At the LAK level, the point defect Bi_Mo in TaWMo2Se8 in P-6m2, #187 (substituted fraction x = 1/6) shows a mean density of states in a window of roughly ±0.4 eV centred on E_F of 0.269 states/eV per atom.
At the PBEsol level, Pt4TiSi3 in Cmm2, #35 (remark: doubtful: the cells may differ in a second way, such as a distortion that only some of them made, so their differences needn't come from the stated change) shows a cell volume per atom of 14.7 Å^3/atom.
According to r²SCAN, the (110) face of TiV2Ir in Ama2, #40 (5.9 Å slab) has a theoretical bandgap of 0.00 eV.
According to r²SCAN, CaY2As2 in P4/mbm, #127 has a ΔH_f of -1.36 eV per atom.
According to r2SCAN+rVV10, full-Heusler TiMn2Al (remark: doubtful) has a mean density of states in a window of roughly ±0.4 eV centred on E_F of 0.582 states/eV per atom, a spin polarisation of the electronic states near the Fermi level of -19.08 % and a highest spin moment of any atom of 2.361 Bohr magnetons.
According to r²SCAN, the (10-11) face of Ta5Ni8 in R-3m, #166 (8.1 Å slab) has a surface formation energy of 2.71 J/m².
At the BLYP level, the neutral point defect N_i in Ni4CuIn in F-43m, #216 (24 atoms per supercell, pure elements as reference) (remark: not the ground state; doubtful: it includes the strain energy of another functional's geometry) shows a ΔE_f of 1.59 eV.
At the vdW-DF3-opt1 level, the point defect W_Ta in TaSi2 in P3_112, #151 (substituted fraction x = 1/9) shows a mean density of states in a window of roughly ±0.4 eV centred on E_F of 0.297 states/eV per atom.